Computed values

r²SCAN run on amorphous InGaZnO4 quenched at 3 K/ps, Ga atom (bonded to 4 O; 2.92 Å from the defect) at interstitial H (charge +1; as a hydroxyl; nearest metals Ga at 2.5 Å, In at 2.7 Å, Ga at 2.9 Å, In at 3.1 Å and Zn at 3.1 Å) (remark: such values missed their lab check; a learned potential made the glass) finished: ⁷¹Ga quadrupolar coupling constant C_Q = 20.4 MHz, quadrupolar asymmetry parameter ηQ = 0.71
RPBE//rev-vdW-DF2 run on elementary step RhCl(CO)* → RhCl* + CO* on Rh(211) at an O precoverage of 15.0 nm⁻², lateral cell area: 1.07 nm² (remark: the search may have missed a lower arrangement of the layer; it binds differently on the clean surface) finished: difference in gas-referenced transition-state energy between the covered and clean surfaces (covered − clean) = 3.55 eV
HSE06 ΔSCF on r2SCAN+rVV10 geometries run on OH-terminated α-Al2O3(1-102) with terminal and bridging OH densities of 4.1 and 4.1 nm⁻², respectively, Si atom (in C3H9Si; bonded to 3 C, and to O of the surface) of reacted SiMe3Cl (split into C3H9Si (on O) and Cl (on Al)), at a coverage of 0.82/nm² (remark: its lab check passed, but had no case like this; other products may be lower) finished: Si 2p3/2 core-level binding energy (CLBE, from the surface's pre-adsorption vacuum level, aligned to one measured peak) = 106.35 eV
HSE06//r2SCAN+rVV10 run on a single In adatom on monolayer 1T-HfS2 (remark: the same calculation in r2SCAN+rVV10 missed its lab check on barriers; the program warned about an electronic state; may depend on the cell and k-mesh) finished: lowest-barrier direction's hop activation energy = 0.091 eV
r2SCAN + transition-state theory run on an O vacancy in amorphous In-Ga-Zn oxide (In:Ga:Zn = 2:1:3), mean over sites (remark: a learned potential made the glass; not checked against measurements; leaves out hops that are too fast for the theory, which lowers the mean) finished: order of magnitude (log10) of the per-second rate of the vacancy's lowest-barrier move at 400 °C, charge state +2 = 8.4
GGA-PBEsol run on Fe-doped zinc-blende AlN (16.7% of cations replaced), no applied stress, one SQS realization with cell contents Al40Fe8N48 (remark: not checked against measurements; an electronic state is unsure) finished: lattice parameter a = 4.391 angstrom
r2SCAN-D4//ωB97X-D3(BJ) run on InCp + HBr → InBr + CpH (gas phase) (remark: the same calculation in ωB97M-V missed its lab check on activation energies) finished: ΔH‡(298 K) relative to separated reactants on the singlet surface = 12.4 kJ mol⁻¹
r2SCAN-D4/SMD//B3LYP-D4 with no outer waters run on aqueous conversion of [Bi(C2O4)2(H2O)3]⁻ (distorted pentagonal bipyramidal, singlet, ligand bound by 4 carboxyl O) to [Bi(C2O4)2(H2O)]⁻ (square pyramidal, singlet, ligand bound by 4 carboxyl O), balanced by liquid water; ligand, in any protonation state: oxalate (remark: not checked against measurements) finished: ΔG° at 25 °C = -8.0 kJ mol⁻¹
LAK on r2SCAN geometries run on amorphous gallium zinc oxide with an atomic Ga:Zn ratio of 5:1, O atom (bonded to 3 Ga and 1 Zn; 2.73 Å from the defect) at interstitial H (charge -1; as H on metal; nearest metals Ga at 1.6 Å, Zn at 2.0 Å, Ga at 3.1 Å, Zn at 3.1 Å and Zn at 3.2 Å) (remark: such values missed their lab check; a learned potential made the glass; usually not the lowest form at this charge; includes a lasting rearrangement of the glass) finished: ¹⁷O quadrupole coupling constant (C_Q) = 1.88 MHz
PBE0-D3(BJ) on r2SCAN+rVV10 geometries run on GeSe2 (amorphous), reaction Se-Se + HCl → Se-Cl + H-Se of one molecule with one Se-Se bond, one 2.35 Å bond taken as representative, with the attacked Se bonded to 1 Se and 1 Ge and the leaving Se bonded to 1 Se and 1 Ge at an angle of 99° to the bond (remark: not checked against measurements; a learned potential made the glass) finished: energy of the molecular precursor state relative to the gas-phase molecule plus the empty glass = -0.50 eV
rev-vdW-DF2 run on CH3CHCH3 adsorbed on Ni/Si-terminated NiSi(010) (axes b < a < c) (remark: this method missed its lab check) finished: E_form using CH4 gas and H2 gas as references = 0.95 eV
PBE0-D3(BJ) on r2SCAN+rVV10 geometries run on amorphous SiO2 of low density, reaction Si-O + HCl → Si-Cl + H-O of one molecule with one Si-O bond, at one 1.62 Å bond picked for a low transition state, with the attacked Si bonded to 4 O, and the leaving O to 2 Si at an angle of 123° to the bond (remark: the glass is a bond-switching model; the attacked bond doesn't fully break) finished: calculated Eg (Γ point, TS) = 7.24 eV, calculated cell bandgap at the Γ point after the reaction = 7.28 eV
rev-vdW-DF2//r2SCAN+rVV10 run on clean monoclinic HfO2(001) surface, etch step *HfBr2 + HBr(g) → *HfBr2-Br + H (on 1 O), where Br is shared with Hf (HBr splitting its H-Br bond; once the site has reacted with 2 HBr), A = 1.06 nm² per surface cell (remark: not checked against measurements; the surface is metastable, as it has a lower form) finished: adsorption energy of the unreacted molecule (negative = exothermic) = -0.26 eV
r2SCAN on HSE06 geometries run on periclase (magnesium oxide), Tc replacing Mg, charge +2, spin 3/2, about Oh symmetry, nucleus: Mg with 6 O at 2.05 to 2.15 Å, 3.04 Å from the atom with the most spin, mean of 12 alike (remark: the isotropic part lacks core polarization) finished: isotropic hyperfine constant a(²⁵Mg) = -0.62 MHz, ²⁵Mg axial hyperfine parameter b (A∥ = a + 2b) = -0.16 MHz
PBE0-D3(BJ)//ωB97X-D3(BJ) run on intermediate complex on the reactant side of the transition state for the gas-phase insertion TaCl5 + SiHCl → Ta(SiHCl2)Cl4, S = 0 (remark: not checked against measurements) finished: relative enthalpy ΔH at 298 K (isolated reactants taken as zero) = -107.6 kJ mol⁻¹
r²SCAN run on a-In–Ga–Zn–O with cation ratio In:Ga:Zn = 3:2:1, Ga atom (bonded to 5 O; 3.70 Å from the defect) at an O vacancy holding one H (charge +1; as H on metal; the missing O was bonded to 2 In and 1 Ga; nearest metals Ga at 1.8 Å, In at 2.2 Å, In at 2.3 Å, In at 3.6 Å and Ga at 3.7 Å) (remark: not checked against measurements; a learned potential made the glass; without the cell's charged background, about 0.2 eV higher per unit of positive charge; with the core hole its sign may differ) finished: initial-state Ga 1s core-level binding energy shift relative to the Ga average in the defect-free film = -0.09 eV, initial-state gallium 1s core-electron binding energy minus that of the same atom without the defect = 0.15 eV
PBEsol on r2SCAN geometries run on hafnium nitride [Fm-3m], interstitial Sb diffusion (remark: not checked against measurements) finished: activation energy for migration in three dimensions = 3.38 eV, formation energy of the highest transition state for Sb migration, referenced to bulk Sb = 16.32 eV, energy of the true interstitial relative to the lowest-energy configuration, in which it occupies a host site = 3.32 eV, activation energy for migration as a true interstitial, with no stop on a host atom's site = 0.15 eV
r2SCAN ΔSCF on r2SCAN+rVV10 geometries run on pristine Ru(0001), Br atom (bonded to Si, and to Ru of the surface; one of 3 alike) of intact adsorbed SiBr4, at a coverage of 0.99/nm² (remark: not checked against measurements; at best metastable, as a reacted form is lower) finished: ΔBE(Br 3d5/2) vs. Br bonded to Si in SiBr4(g) (adsorbate-free surface work function Φ added) = -1.31 eV, Br 3d5/2 BE shift, initial-state part (adsorbate-free surface WF added, reference: Br bonded to Si in gas-phase SiBr4) = 1.59 eV, Br 3d5/2 BE shift due to final-state effects, referenced to Br bound to Si in SiBr4 vapor (WF of the adsorbate-free surface added to the BE) = -2.90 eV
HSE06-D3(BJ) on r2SCAN+rVV10 geometries run on SnSSe on ZrS2 with the Se plane at the interface (Se-Sn-S upward), AbC AbC stacking, stacking sequence read from the bottom up, capital letters denote anions, lattice-matched by strain (remark: not checked against measurements) finished: electrostatic potential jump from the vacuum below to the vacuum above = -313.6 mV
r2SCAN+rVV10 run on BPSG oxide with atomic ratios B/Si = 3/14 and P/Si = 2/14 (simulation cell Si28B6P4O75), reaction P-O + HBr → P-Br + H-O of one molecule with one P-O bond, at a representative 1.58 Å P–O bond, with the attacked P coordinated by 4 O, and the leaving O by 1 B and 1 P at 140° to that bond (remark: not checked against measurements; the glass is a bond-switching model) finished: energy of the molecular precursor state relative to the gas-phase molecule plus the empty glass = -0.42 eV
r²SCAN run on cubic BN (F-43m) doped with C on 6.25% of the N sites (5.3×10²¹ cm⁻³), periodic dopants in charge state q = 0, undoped lattice parameters from r2SCAN, w/o SOC (remark: not checked against measurements) finished: Ē(C p, VB) − E_VBM = -1.35 eV, bottom of the C p level in the valence band (above the valence band edge) = -1.55 eV, top of the carbon p level in the valence band, referenced to the valence band top = -1.17 eV, occupancy of the C-derived p level in the VB = 100 %, share on C of the C p level in the valence band = 29 %
r²SCAN run on amorphous indium zinc oxide with an atomic In:Zn ratio of 1:1, O atom (bonded to 4 In; 3.27 Å from the defect) at interstitial H (charge -1; as H on metal; nearest metals Zn at 1.6 Å, Zn at 1.6 Å, In at 2.9 Å, In at 2.9 Å and In at 3.2 Å) (remark: not checked against measurements; a learned potential made the glass; usually not the lowest form at this charge; includes a lasting rearrangement of the glass; without the cell's charged background, about 0.2 eV higher per unit of positive charge; with the core hole its sign may differ) finished: initial-state O 1s core-level binding energy shift relative to the O average in the defect-free film = 0.28 eV, initial-state oxygen 1s core-electron binding energy minus that of the same atom without the defect = -0.10 eV
rev-vdW-DF2 run on (0001) face of beta-Si3N4 carrying 6.0 NH2 sites and 6.0 NH sites per nm², band of the symmetric N-H stretch of weakly hydrogen-bonded NH2 bonded to Si (4 modes per cell) at the reacting site before the step Ru(chd)(CO)3 → Ru(chd)(CO)2* + CO (chd = 1,3-cyclohexadiene), A_cell = 1.5 nm² finished: average length of the stretching bonds = 1.021 angstrom
r²SCAN run on amorphous Ga2O3, Ga atom (bonded to 6 O; 3.31 Å from the defect) at an O vacancy with one H 2.5 Å away (charge -1; as H on metal; the missing O was bonded to 3 Ga; the metals nearest to the vacant site are Ga at 1.1 Å, Ga at 1.6 Å, Ga at 2.5 Å, Ga at 3.1 Å and Ga at 3.4 Å) (remark: not checked against measurements; a learned potential made the glass; metals trap two of the electrons; without the cell's charged background, about 0.2 eV higher per unit of positive charge; with the core hole its sign may differ) finished: initial-state Ga 1s core-level binding energy shift relative to the Ga average in the defect-free film = -0.34 eV, initial-state gallium 1s core-electron binding energy minus that of the same atom without the defect = 0.17 eV
LDA on PBEsol geometries run on tungsten carbide [P-6m2], random distribution of Cu on the W sublattice, concentration 6% on the tungsten sublattice, 2.9 per 100 sites overall finished: Fermi-level DOS per atom = 0.22 states/(eV atom)
HISS run on zinc-blende gallium arsenide [F-43m], complex of the As vacancy and Sn replacing Ga, total magnetic moment 0 μB for q = 0 and 1 μB for q = -1 (remark: the same atoms are lower as another defect; other motions may carry the capture; such barriers missed their lab check, and real ones can be far lower) finished: hole capture barrier from Marcus theory (initial charge state -1) = 0.48 eV
r²SCAN run on zinc-blende indium phosphide, complex of Si replacing In and C replacing P, charge 0, atom: Si with 1 C at 1.87 Å and 3 P at 2.35 Å, part of the defect finished: net Bader charge on Si in the ground state = 2.03 e
binary-encounter-Bethe (BEB) theory on G0W0 levels//ωB97X-D3(BJ) run on gaseous GeMeCl2, name: dichloro(methyl)germanium (remark: not checked against measurements) finished: Maxwellian electron-impact ionization rate coefficient at Te = 2 eV = 3.4e-16 m³/s, Maxwellian electron-impact ionization rate coefficient at Te = 3 eV = 2.9e-15 m³/s, Maxwellian electron-impact ionization rate coefficient at Te = 5 eV = 1.9e-14 m³/s, Maxwellian electron-impact ionization rate coefficient at Te = 10 eV = 1e-13 m³/s
RPBE//r2SCAN+rVV10 run on F-covered ZrN(100) at a coverage of 19.1 F atoms/nm², starting from the clean surface, removal of one surface atom as NF3(g), A = 0.84 nm² per surface cell (remark: not checked against measurements; a rebuilt layer, which a real surface needn't reach; an upper bound; the slab may be too thin) finished: E_removal (easiest site found, any ligands from the surface) = 8.62 eV
r²SCAN run on OsAl [Pm-3m], unsupported 4.03-nm-thick nanosheet with (110) faces, made, 19-layer slab at 300 K, current in the [001] direction, from site projections within atomic spheres finished: relative surface-state contribution to the ballistic conductance (states with over 75% weight within 5 Å of the surface) = 2 %
HSE run on Al-for-Se substitution in a freestanding 1T-phase PtSe2 monolayer (remark: such sites, shapes and spins missed their lab check) finished: net spin magnetic moment (q = +1) = 2 Bohr magnetons, dNN(Al–Pt), q = +1 = 2.36 angstrom, Bader charge of the Al atom in charge state +1 = 1.97 e, net spin magnetic moment (q = 0) = 1 Bohr magnetons, dNN(Al–Pt), q = 0 = 2.32 angstrom, Bader charge of the Al atom in charge state 0 = 2.00 e
ωB97X-D3(BJ) run on gas-phase ligand exchange Rh(hfac)(CO)2 + SiH2I2 → RhI(CO)2 + SiH2IOC(CF3)(CHC(CF3)(O)), hfac: hexafluoroacetylacetonate finished: r(Rh–I) for the bond formed in the first product = 2.53 angstrom, Mayer bond order between the newly bonded Rh and I atoms in the first product = 0.92, Hirshfeld partial charge on the Rh atom of the first product = 0.21 e, Si-O bond length in the second product (bond formed by the reaction) = 1.68 angstrom, Mayer's bond order for the new silicon-oxygen bond in the second-listed product = 1.08, Hirshfeld charge of the silicon atom in the second product = 0.36 e